Task: estimate the r2SCAN+rVV10 result for AgMg2GaTe4 [I-42m, No. 121] (at 300 K).
Answer: single-grain lattice thermal conductivity κ_l (a axis, 100 nm grain) 1.5 W m-1 K-1, b-axis lattice thermal conductivity of a single 100 nm grain 1.5 W m-1 K-1 and single-grain lattice thermal conductivity κ_l (c axis, 100 nm grain) 1.3 W m-1 K-1

Q: What does r2SCAN give for Mg3Sn2O7 [Cmc21, No. 36] (remark: has imaginary modes)?
A: The largest imaginary phonon frequency is -88 cm⁻¹, the maximum phonon frequency is 742 cm⁻¹ and the maximum longitudinal phonon frequency at the Gamma point is 742 cm⁻¹.